Computed values

AsGeSe (C2/m) was studied in HSE06+D3, where its mean interlayer distance equals 5.829 Å. Within r2SCAN+D3(BJ), InSb3STe5 (Cm) is found to have a mean interlayer distance of 10.12 Å.